DFT results

| crystal | symmetry | case | theory | remark | result |
|---|---|---|---|---|---|
| Ba2Ag | I4/mmm | - | BLYP | doubtful: it relaxed to a cell whose proportions differ from the given one's by over 8% | formation energy from the elements -0.21 eV/atom |
| NbAuB | P-62m | on the lattice of NbNiB | r²SCAN | - | DOS within ~0.2 eV of EF 0.456 states/eV per atom |
| Nb5Cr | Cmmm | 10 GPa | PET-OMat-S (machine-learned potential) | - | cell volume per atom 16.4 Å³ per atom |
| HfZrN | Pmn2_1 | - | GGA-PBEsol | - | cell volume per atom 15.4 Å³ per atom |